unsupported 6-cation-layer Hf₀.₅Zr₀.₅O₂ (1̄11) slab cleaved from the monoclinic P21/c phase, alternating Hf/Zr cation planes, unpassivated, 2 Dy_Hf + 1 V_O per 44 Å² surface cell, dopants in the top cation layer by r²SCAN on r²SCAN+rVV10 geometries (remark: the same calculation in r2SCAN+rVV10 missed its lab check) => segregation energy of Dy from the film's middle, negative if favorable -1.034 eV per Dy